Simulation summary

## W at the Σ = 9 (114)[1$\bar{1}$0] symmetric tilt grain boundary in bcc Mo, solute coverage 1.19 atoms/nm²
PBEsol results
remark: the same calculation in r2SCAN missed its lab check; the solute's site lies off the boundary plane
energy change on moving the solute from its most stable bulk Mo site to the most stable segregation site (negative if bound): 0.01 eV